Calculated properties

Task: estimate the DFT (LDA) result for the Cr6Rh5Pt(001) surface [#71] (thickness t = 5.6 Å) (remark: doubtful).
Answer: work function Φ 4.83 eV

Q: What does MACE-MPA-0 (machine-learned potential) give for ordered Hg0.4Mg0.6S0.2Se0.8 [#8]?
A: The average volume per atom is 27.9 Å³/atom.

Q: What does DFT-PBEsol give for a neutral Cd vacancy (site 2 of 3) in Cd3HgTe4 [P3m1] (32-atom cell, from the pure elements)?
A: The formation enthalpy is 2.26 eV.

Q: What does DFT-HSE06 give for the (101) surface of TaW4Mo5 [P4/mmm] (6.2 Å film)?
A: The work function Φ is 3.81 eV.

Q: What does DFT-r2SCAN give for the (010) surface of Lu2Si2O7 [P21/c] (5.3 Å film)?
A: The surface energy γ is 1.28 J m-2.

Q: What does PBEsol+DMFT give for the TlFeS2(100) surface [#12] (thickness t = 5.0 Å)?
A: The highest long-lived on-site d-electron moment in the paramagnetic (PM) phase is 1.466 Bohr magnetons and the largest instantaneous d-shell moment m_inst is 2.236 Bohr magnetons.

Q: What does vdW-DF give for the neutral point defect Vac_Y (next to 4 Pt and 12 Zn) in Y3Pt2Zn9 [#12] (28-atom cell, chemical potentials of the pure elements) (remark: doubtful: it includes the strain energy of another functional's geometry)?
A: The formation enthalpy is 2.90 eV.

Task: estimate the DFT-r2SCAN result for MgPdO3 [R-3].
Answer: K0 175 GPa

Task: estimate the MACE-MPA-0 (machine-learned potential) result for YAuO2 [R-3m].
Answer: G_VRH 33.91 GPa, Young's modulus E in the Hill approximation 92.83 GPa, elastic modulus C11 175.5 GPa, elastic modulus C12 79.05 GPa, elastic modulus C13 83.16 GPa and elastic modulus C33 226.4 GPa

Q: What does DFT (LDA) give for the potassium trichloride(001) surface [#2] (thickness t = 22.8 Å)?
A: The computed minimum direct energy gap is 2.245 eV.

Task: estimate the DFT-HSE06 result for the point defect Hf_In (site 2 of 4) in ordered In0.8Al0.2As0.6Sb0.4 [#1] (substitution level 1/12) (remark: doubtful).
Answer: substitutional energy 1.10 eV

Q: What does DFT-PBEsol give for the Fe5Pt(11-20) surface [#166] (thickness t = 7.7 Å) (remark: not the ground state)?
A: The surface energy γ is 0.65 J m-2.

Q: What does DFT-HSE06 give for the divanadium trisulfide(11-20) surface [#167] (thickness t = 8.4 Å)?
A: The net magnetization is 0.80 μB per atom.

Q: What does DFT (LDA) give for MgLaNi2As2 [C2/m]?
A: The electronic density of states near the Fermi level (within about 0.4 eV) is 0.476 states/eV per atom.

Q: What does DFT-r2SCAN give for the neutral point defect Li_i in uranium oxide selenide [#129] (24-atom supercell)?
A: The electronic density of states near the Fermi level (within about 0.4 eV) is 0.776 states/eV per atom, the spin polarisation near the Fermi level is 99.74 %, the total magnetic moment per cell is 17 Bohr magnetons and the largest local magnetic moment (spin contribution) is 2.143 Bohr magnetons.

Task: estimate the DFT-PBEsol result for Cl substituting for O (site 3 of 4) in Ba2LaCu3O7 [P4mm] (1 in 28) (remark: doubtful).
Answer: substitutional energy 1.50 eV